Q: What does HSE06 give for the complex formed by P at the Si position and P at the Si position (P_Si–P_Si) in beta-N4Si3 (overall spin moment 0 μB when the defect charge is 0, 1 μB when it is -1) (remark: it has rearranged away from the named sites; one charge is never the lowest (negative U))?
A: The mass-weighted displacement ΔQ between the charge states (0/-1) is 2.82 amu^½ Å and the largest displacement of an atom between the charge states (0/-1) is 0.42 Å.

Q: What does HSE06 give for Ti on Hf's site in HfZrO4 [Pc] (net spin 1 μB at charge +1 and 0 μB at charge 0) (remark: the same atoms are lower as another defect)?
A: The mass-weighted displacement ΔQ between the charge states (+1/0) is 3.02 amu^½ Å and the largest displacement of an atom between the charge states (+1/0) is 0.24 Å.